| crystal | symmetry | theory | result | expt. |
|---|---|---|---|---|
| Ba2Pt2I | P63/mmc | DFT (LDA) | mass per unit volume 8.41 g/cm3; DOS at the Fermi level 0.94 per eV per atom | - |
| antiperovskite La3InN | Pm-3m | r²SCAN+rVV10 | mass per unit volume 6.76 g/cm3; decomposition energy (negative if stable) -75 meV/atom; cohesion energy 5.09 eV/atom; DOS at the Fermi level 0.44 per eV per atom | density = 6.821 g/cm³ (cubic, calculated from X-ray lattice parameter) |
| RbSnBr3 | R3c | r²SCAN+rVV10 | mass per unit volume 4.01 g/cm3; decomposition energy (negative if stable) 37 meV/atom; cohesion energy 3.05 eV/atom | - |
| CsBiTi2O6 | P4/mmm | DFT (PBE) | mass per unit volume 5.38 g/cm3; decomposition energy (negative if stable) 25 meV/atom; cohesion energy 5.66 eV/atom | - |